Crystal; Space group; Functional; Result
monoclinic Cs2TiSe3; C2/m, monoclinic; HSE06; "calculated minimum direct band gap 2.09 eV; calculated electronic band gap E_g with SOC included 2.08 eV"
C32H22CuN8O4S4; P1; HSE06; calculated minimum direct band gap 1.70 eV
KUCl4; C2/c; HSE06; calculated minimum direct band gap 0.85 eV
orthorhombic Rb3AuPb4; Pmmn, orthorhombic; r²SCAN; "calculated minimum direct band gap 0.78 eV; calculated electronic band gap E_g with SOC included 0.58 eV"
triclinic C4H10TeS2Br4; P1, triclinic; HSE06; "calculated minimum direct band gap 2.99 eV; calculated electronic band gap E_g with SOC included 2.64 eV; calculated smallest direct gap including spin–orbit coupling (SOC) 2.74 eV"
monoclinic CeBr4 (cerium(IV) bromide); C2/m, monoclinic; HSE06; "calculated minimum direct band gap 2.05 eV; calculated electronic band gap E_g with SOC included 1.88 eV; calculated smallest direct gap including spin–orbit coupling (SOC) 1.90 eV"
monoclinic PaOAt3; C2/m, monoclinic; r²SCAN+rVV10; "calculated minimum direct band gap 0.77 eV; calculated electronic band gap E_g with SOC included 0.36 eV; calculated smallest direct gap including spin–orbit coupling (SOC) 0.36 eV"
cubic Co4SnSe8; F-43m, cubic; HSE06; "calculated minimum direct band gap 0.46 eV; calculated electronic band gap E_g with SOC included 0.31 eV; calculated smallest direct gap including spin–orbit coupling (SOC) 0.31 eV"
Ba3CrSn2O9; C2/m; HSE06; "calculated minimum direct band gap 2.28 eV; calculated electronic band gap E_g with SOC included 2.25 eV"
trigonal NaPbVF6; P-31c, trigonal; HSE06; "calculated minimum direct band gap 3.58 eV; calculated electronic band gap E_g with SOC included 3.52 eV"
SrAgTeI; R-3m; HSE06; "calculated minimum direct band gap 2.61 eV; calculated electronic band gap E_g with SOC included 2.37 eV; calculated smallest direct gap including spin–orbit coupling (SOC) 2.37 eV"
monoclinic YVSbO6; Cc, monoclinic; HSE06; "calculated minimum direct band gap 3.00 eV; calculated electronic band gap E_g with SOC included 2.85 eV"